Simulation summary

1. AlN, substitutional tantalum on the aluminum site, charge 0, spin 1, about C3v symmetry, nucleus: Al with 4 N at 1.87 to 1.91 Å, 3.31 Å from the atom with the most spin, mean of 3 alike: r2SCAN on HSE06 geometries (remark: the sign means little, as η is near 1) ²⁷Al quadrupolar coupling constant 2.60 MHz